Computed values

SnPtGe (F-43m) was studied in r2SCAN, where its enthalpy of formation equals -0.33 eV/atom.
KLiCdS2 (P3m1) was studied in LAK (remark: doubtful: it includes the strain energy of another functional's geometry), where its enthalpy of formation equals -1.30 eV/atom.
Ti5Mo4Al (P4/mmm) was studied in r2SCAN, where its enthalpy of formation equals -0.15 eV/atom.
Within PBEsol, Li2LaAgI6 (P-3m1) is found to have an enthalpy of formation of -1.19 eV/atom.